When a free-standing (111) film of 10 cation layers cut from monoclinic (P21/c) ZrO2 (bare) is calculated with r²SCAN on r²SCAN+rVV10 geometries (remark: not checked against measurements), the surface energy per unit area (mean of both faces) is 1.34 J m⁻², the E_rel (reference: bulk monoclinic P21/c) is 206.3 meV per cation and the abs. face-to-face vacuum-level offset is 0.00 eV. We ran HSE06 on r²SCAN+rVV10 geometries on a free-standing Hf0.5Zr0.5O2 slab (parent phase: polar orthorhombic Pca21, orientation: (001), cation layers: 4) (polarization along c, alternating Hf and Zr planes, 1×2 supercell, 1 O²⁻ moved from the negative to the positive surface per 53 Å² cell) (remark: not checked against measurements; it may have no barrier to the lower form; only metastable) and found that its surface energy per unit area (mean of both faces) is 1.84 J m⁻², its E_rel (reference: bulk monoclinic P21/c) is 825.6 meV per cation and its vacuum-level shift on going from the negatively to the positively polarised face is 0.82 eV. When a free-standing (100) slab of monoclinic (P21/c) HfO2 with 6 cation layers (27 Å² surface cell, 2 NH3 added to each of the top and bottom faces) is calculated with r²SCAN+rVV10 (remark: not checked against measurements), the surface energy per unit area (mean of both faces, relative to the crystal and free NH3 at 0 K) is 0.52 J m⁻², the formation energy relative to monoclinic P21/c bulk and gas-phase NH3 at 0 K is 147.7 meV per cation and the [E(slab + n NH3) − E(bare slab) − n E(NH3)]/n is -1.426 eV.